Calculated properties

[binary-encounter-Bethe (BEB) theory on G0W0 levels//ωB97X-D3(BJ)] gaseous Ir(EtCp)2, name: bis(ethylcyclopentadienyl)iridium (remark: not checked against measurements): maximum total electron-impact ionization cross section = 46.4 Å², electron energy at the peak of the ionisation cross section = 68 eV
[binary-encounter-Bethe (BEB) theory on Hartree-Fock orbitals with an ωB97M-V threshold] gaseous POBr, name: bromooxophosphorus (remark: this method missed its lab check): maximum total electron-impact ionization cross section = 7.85 Å²
[binary-encounter-Bethe (BEB) theory on G0W0 levels//ωB97X-D3(BJ)] gaseous AlCl3(thf), name: trichloro(tetrahydrofuran)aluminium (remark: this method missed its lab check): maximum total electron-impact ionization cross section = 24.7 Å²
[binary-encounter-Bethe (BEB) theory on G0W0 levels//ωB97X-D3(BJ)] gaseous BCl(NH2), name: amidochloroboron (remark: this method missed its lab check): maximum total electron-impact ionization cross section = 8.09 Å²
[binary-encounter-Bethe (BEB) theory on Hartree-Fock orbitals with an ωB97M-V threshold] gaseous AlMe(OMe)2, name: dimethoxo(methyl)aluminium (remark: this method missed its lab check): maximum total electron-impact ionization cross section = 14.1 Å²
[binary-encounter-Bethe (BEB) theory on Hartree-Fock orbitals with an ωB97M-V threshold] gaseous SbO2F, name: fluorodioxoantimony (remark: this method missed its lab check): maximum total electron-impact ionization cross section = 6.79 Å²
[binary-encounter-Bethe (BEB) theory on G0W0 levels//ωB97X-D3(BJ)] gaseous Rh(CO)2, name: dicarbonylrhodium (remark: not checked against measurements): maximum total electron-impact ionization cross section = 13.1 Å², electron energy at the peak of the ionisation cross section = 83 eV
[binary-encounter-Bethe (BEB) theory on Hartree-Fock orbitals with an ωB97M-V threshold] gaseous PO2(OH), name: hydroxodioxophosphorus (remark: this method missed its lab check): maximum total electron-impact ionization cross section = 6.37 Å²